Within PBEsol on HSE06 geometries, a defect pair of F incorporated on the O sublattice and Ga incorporated on the Hf sublattice in ordered Hf₀.₅Zr₀.₅O₂ in Pc, monoclinic (polar orthorhombic phase, Hf and Zr in alternate (001) planes, charge +1, spin 1/2, on the O site with 2 Hf and 1 Zr at a mean 2.11 Å, about C1 symmetry, nucleus: Zr with 7 O at 2.02 to 2.37 Å, 2.37 Å from the atom with the most spin) (remark: a lower, rearranged state exists; the isotropic part lacks core polarization) is found to have an anisotropic component (A∥ − A_iso)/2 of the ⁹¹Zr hyperfine tensor of 0.30 MHz.
Within r2SCAN meta-GGA, Ni substituting for Cu at the Σ5 (310)[001] symmetric tilt grain boundary in θ-CuAl2 (2.2 at/nm² of solute) (remark: may include another fault beside the boundary) is found to have a nearest-neighbour Ni–Al spacing (minimum) of 2.33 Å, a nearest-neighbour Ni–Cu spacing (minimum) of 2.35 Å, a Bader charge of the Ni solute of -2.95 e and an expansion normal to the boundary relative to the clean boundary of -0.05 Å.